compound  symmetry  case  functional  remark  lowest resonant phonon-scattering frequency (sharp or broad, from the scattering phase shifts) [THz]
magnesium oxide  Fm-3m  Pt on the Mg site (Pt_Mg), charge +2  r2SCAN + T-matrix  not checked against measurements; the defect's scattering is probably a little low; a charged defect's resonance can depend on the cell's size  4.6
4H-SiC  P63mc  Au on Si's site, 4H polytype, hexagonal (h) Si site, charge -1, 2 unpaired electrons  HSE06 (partly with r2SCAN force constants) + T-matrix  not checked against measurements; the defect's scattering is probably a little low; a charged defect's resonance can depend on the cell's size; leaves out scattering by the defect's spin or reorientation; from a small supercell, whose images affect the defect strongly; the force constants are rough  2.5